| compound | space group | case | functional | average nearest-neighbor distance [Å] | distance between the top and bottom atomic planes of the slab [Å] | smallest interatomic separation [Å] |
|---|---|---|---|---|---|---|
| TaAsP(100) slab | C2/m | 11.9 Å film | PBEsol | 2.545 | 10.21 | 2.434 |